Computed values

Q: What does TASK give for an O vacancy with added H and F near the interface of monoclinic HfO2(001) on amorphous SiO2 (0.2 Å from interface 1 in m-HfO₂) (remark: one site in one model; a metastable level in HSE06; includes a wider rearrangement of the stack; the same calculation in HSE06 missed its lab check)?
A: The transition level above valence band of monoclinic HfO2 (+2/+1) is 4.70 eV, the transition level above valence band of monoclinic HfO2 (0/-1) is 5.01 eV and the transition level above valence band of monoclinic HfO2 (-1/-2) is 5.04 eV.